First-principles data

Formula & Symmetry & System & Theory & Remark & Result \\
\hline
MgS (magnesium monosulfide) & #136 & (0 0 1) face, 10.2 Å thick & revTPSS & - & ionization energy 6.11 eV \\
MgGa$_2$ & #227 & - & HSE06 & - & density of states within about 0.4 eV of the Fermi level 0.387 states/eV per atom \\
MgHfNi$_2$Bi$_2$ & #43 & v$_{\mathrm{Hf}}^{0}$, 24-atom supercell, elemental reference states & HSE06 & doubtful: it includes the strain energy of another functional's geometry & formation energy 2.80 eV \\
CsVF3 & Pm-3m & - & PBEsol & - & largest spin moment on one atom 2.366 μB \\
Rb$_2$Pt$_4$Se$_3$S$_3$ & #1 & - & PET-OMat-S+D3(BJ) (machine-learned potential) & - & shear modulus (Hill average) 16.00 GPa; Young's modulus (Hill average) 41.28 GPa; highest zone-centre vibration of the computed cell 339.6 cm⁻¹; energy of mixing from RbPt2Se3 and RbPt2S3 in the R-3m structure 2.929 meV/atom; Poisson's ratio (Hill average) 0.289; longitudinal speed of sound in a polycrystal 2.745 km/s \\
Y$_2$AlFeI$_2$ & #8 & - & r2SCAN+D3(BJ) & doubtful: it includes the strain energy of another functional's geometry & energy of mixing from YAlI and YFeI in the P-3m1 structure 51.93 meV/atom \\
Y$_3$PdAg$_2$ (1 1 0) & #123 & 5.0 Å thick & HSE06 & - & density of states within about 0.2 eV of the Fermi level 0.729 states/eV per atom \\
Hf2SnS4Se2 & P-3m1 & P substituting for Se, 1 in 8 & LDA & doubtful: it includes the strain energy of another functional's geometry & substitution energy 1.48 eV \\
In$_2$Ga$_4$N$_5$As & #143 & Ga$_{\mathrm{i}}^{0}$, 36-atom supercell, elemental reference states & r²SCAN & - & formation energy 5.87 eV \\
β-Nb2C & P-31m & W substituting for Nb, 1 in 18 & HSE06 & doubtful: it includes the strain energy of another functional's geometry & substitution energy 0.55 eV \\
Nb2Co3Cu & Ama2 & (110) surface, 8.5 Å film & PBEsol & - & density of states within about 0.2 eV of the Fermi level 1.285 states/eV per atom; spin polarisation near the Fermi level -6.80 %; largest spin moment on one atom 0.950 μB \\
HgPH$_3$ & #11 & freestanding sheet, 1L & r2SCAN+rVV10 & - & share of 589 nm light that the free film absorbs 0.000 %; share of 193 nm light that the free film absorbs 4.165 % \\